DFT results

amorphous InGaZnO4 with a low mass density of 4.75 g cm⁻³, O atom (bonded to 1 In and 2 Ga; 2.96 Å from the defect) at an O vacancy holding one H (charge -1; as H on metal; the missing O was bonded to 1 In, 2 Ga and 1 Zn; nearest metals Ga at 1.9 Å, Ga at 2.2 Å, In at 2.3 Å, Ga at 2.9 Å and Zn at 3.0 Å) by HSE06 on r²SCAN geometries (remark: such values missed their lab check; a learned potential made the glass; metals trap two of the electrons, and in HSE06 such forms are almost never as stable as charge +1) -> ¹⁷O quadrupole coupling C_Q (eQV_zz/h) 5.95 MHz